Computed values

ScTiGe (space group I4/mmm) by r2SCAN → ε′(633 nm) 5.5, absorptive part ε2 of the complex permittivity for 633 nm light 18
C24H48N2O2 (space group P-1) by HSE06 → theoretical smallest valence-to-conduction band separation at the same k-point 6.01 eV, theoretical electronic band gap Eg with SOC included 5.99 eV